First-principles data

Sr4LaO(BO3)3 (space group Cm) (at a temperature of 300 K) was studied in r²SCAN, where its frequency below which phonons contribute 50% of κ_L in 100 nm grains equals 70 cm-1 and its frequency below which phonons contribute 90% of κ_L in 100 nm grains equals 201 cm-1.
Sc2Se2S (space group C2/m) (at a temperature of 300 K) was studied in r²SCAN, where its frequency below which phonons contribute 50% of κ_L in 100 nm grains equals 68 cm-1 and its frequency below which phonons contribute 90% of κ_L in 100 nm grains equals 177 cm-1.
Within r2SCAN+rVV10, KPrSiSe4 (space group P21) (at 300 K) is found to have a frequency below which phonons contribute 50% of κ_L in 100 nm grains of 31 cm-1 and a frequency below which phonons contribute 90% of κ_L in 100 nm grains of 135 cm-1.
SrZrGe2O7 (space group C2) (at a temperature of 600 K) was studied in r²SCAN, where its frequency below which phonons contribute 50% of κ_L in 100 nm grains equals 97 cm-1 and its frequency below which phonons contribute 90% of κ_L in 100 nm grains equals 350 cm-1.
Rb2SiAs2 (space group Ibam) (at a temperature of 300 K) was studied in r2SCAN+rVV10, where its frequency below which phonons contribute 50% of κ_L in 100 nm grains equals 40 cm-1 and its frequency below which phonons contribute 90% of κ_L in 100 nm grains equals 176 cm-1.
chalcopyrite AgAlS2 (at a temperature of 300 K) was studied in r²SCAN, where its frequency below which phonons contribute 50% of κ_L in 100 nm grains equals 48 cm-1 and its frequency below which phonons contribute 90% of κ_L in 100 nm grains equals 343 cm-1.
Ti3Pt4Sb4 (space group I-42m) (at 600 K) was studied in r²SCAN, where its frequency below which phonons contribute 50% of κ_L in 100 nm grains equals 55 cm-1 and its frequency below which phonons contribute 90% of κ_L in 100 nm grains equals 97 cm-1.
Within r²SCAN, Cu2ZnSnSe2S2 (space group Fmm2) (at 300 K) is found to have a frequency below which phonons contribute 50% of κ_L in 100 nm grains of 49 cm-1 and a frequency below which phonons contribute 90% of κ_L in 100 nm grains of 94 cm-1.
AgCr(PO4)2 (space group P-1) (at a temperature of 300 K) was studied in r2SCAN+U, where its frequency below which phonons contribute 50% of κ_L in 100 nm grains equals 95 cm-1 and its frequency below which phonons contribute 90% of κ_L in 100 nm grains equals 296 cm-1.
Within r²SCAN, CaZrO3 (space group R3c) (at a temperature of 300 K) is found to have a frequency below which phonons contribute 50% of κ_L in 100 nm grains of 106 cm-1 and a frequency below which phonons contribute 90% of κ_L in 100 nm grains of 277 cm-1.
ordered Sr0.5Ca0.5TiN2 (space group P4mm) (at a temperature of 300 K) was studied in r²SCAN, where its frequency below which phonons contribute 50% of κ_L in 100 nm grains equals 173 cm-1 and its frequency below which phonons contribute 90% of κ_L in 100 nm grains equals 549 cm-1.
AlN (space group P42/mnm) (at a temperature of 600 K) was studied in r²SCAN, where its frequency below which phonons contribute 50% of κ_L in 100 nm grains equals 247 cm-1 and its frequency below which phonons contribute 90% of κ_L in 100 nm grains equals 450 cm-1.
Within r2SCAN+rVV10, Sn3GeS4 (space group Pm) (at 300 K) is found to have a frequency below which phonons contribute 50% of κ_L in 100 nm grains of 53 cm-1 and a frequency below which phonons contribute 90% of κ_L in 100 nm grains of 116 cm-1.
Within r²SCAN, Ga3SiCN3 (space group Pm) (at a temperature of 300 K) is found to have a frequency below which phonons contribute 50% of κ_L in 100 nm grains of 156 cm-1 and a frequency below which phonons contribute 90% of κ_L in 100 nm grains of 304 cm-1.
La2CuRhO6 (space group R-3) (at a temperature of 300 K) was studied in r²SCAN, where its frequency below which phonons contribute 50% of κ_L in 100 nm grains equals 64 cm-1 and its frequency below which phonons contribute 90% of κ_L in 100 nm grains equals 266 cm-1.
Within r2SCAN+rVV10, GaAsSeS3 (space group P1) (at a temperature of 300 K) is found to have a frequency below which phonons contribute 50% of κ_L in 100 nm grains of 50 cm-1 and a frequency below which phonons contribute 90% of κ_L in 100 nm grains of 115 cm-1.